- ZrS₂-supported ZrSSe layer (Se-Zr-S bottom to top) in AbC AbC registry, stacking listed bottom to top, anions in uppercase, layers strained to a common in-plane lattice constant: optB86b-vdW (remark: not checked against measurements; sensitive to the choice of valence shells) interlayer distance between facing atomic planes 2.953 Å
- 0°-aligned MgCl₂-on-SnS₂ heterobilayer in the AbC AbC registry, stacking listed bottom to top, anions in uppercase, layers strained to a common in-plane lattice constant: rev-vdW-DF2 (remark: not checked against measurements) interlayer distance between facing atomic planes 3.085 Å, potential step (top vacuum minus bottom vacuum) 121.8 mV, rigid-layer shear (C) mode frequency 19.0 cm⁻¹, layer-breathing mode (LBM) frequency for rigid layers 37.7 cm⁻¹
- van der Waals bilayer of MoSSe in AbA BcB registry with the Se sides of its two Se-Mo-S layers facing each other, ε_xx = ε_yy = +2%, atomic planes listed from the bottom, A/B/C for anions and a/b/c for cations: rev-vdW-DF2 (remark: not checked against measurements; sensitive to the choice of valence shells) interlayer distance between facing atomic planes 3.173 Å
- bilayer ZnBr₂ on SnSe₂ (CdI₂-type, parallel, AbC AbC), stacking listed bottom to top, anions in uppercase, layers strained to a common in-plane lattice constant: rev-vdW-DF2 (remark: not checked against measurements; sensitive to the choice of valence shells) interlayer distance between facing atomic planes 3.173 Å
- untwisted (0°) bilayer MgBr₂ in the AbC BcA registry, stacking order: bottom → top, anions: uppercase: r2SCAN+rVV10 interlayer distance between facing atomic planes 3.311 Å, rigid-layer shear (C) mode frequency 14.1 cm⁻¹, layer-breathing mode (LBM) frequency for rigid layers 30.7 cm⁻¹
- PtSe₂-supported PtSSe layer (Se-Pt-S bottom to top) in AbC AbC registry, stacking listed bottom to top, anions in uppercase, layers strained to a common in-plane lattice constant: DFT-LDA (remark: not checked against measurements) interlayer distance between facing atomic planes 2.409 Å, potential step (top vacuum minus bottom vacuum) -641.9 mV, rigid-layer shear (C) mode frequency 32.6 cm⁻¹, layer-breathing mode (LBM) frequency for rigid layers 32.1 cm⁻¹
- bilayer of HfSSe (S-Hf-Se from the bottom) on HfSSe (Se-Hf-S from the bottom) in AcB CbA stacking, stacking order: bottom → top, anions: uppercase: optB86b-vdW (remark: not checked against measurements; sensitive to the choice of valence shells) interlayer distance between facing atomic planes 3.099 Å
- antiparallel GeI₂ homobilayer with the stacking sequence AbC AcB, stacking order: bottom → top, anions: uppercase: r2SCAN+rVV10 interlayer distance between facing atomic planes 3.468 Å, rigid-layer shear (C) mode frequency 11.6 cm⁻¹, layer-breathing mode (LBM) frequency for rigid layers 23.6 cm⁻¹